Computed values

| Crystal | Symmetry | Case | Method | Specific surface energy [J/m^2] |
|---|---|---|---|---|
| RuNi2Al3 | Cmmm | (100) facet, 4.0 Å film | PET-OMat-S (machine-learned potential) | 1.88 |
| IrCo2Ag | Pmmm | (110) surface, 8.5 Å film | SevenNet-l3i5 (machine-learned potential) | 1.66 |